r2SCAN+rVV10 predicts that CO adsorbate on a bare germanium (100) substrate, p(2×2) buckled-dimer surface (molecularly adsorbed at 0.78 per nm²) has a minimum C-Ge distance between adsorbate C and surface Ge of 1.96 Å and a largest change in C-O bond length on adsorption of 0.011 Å.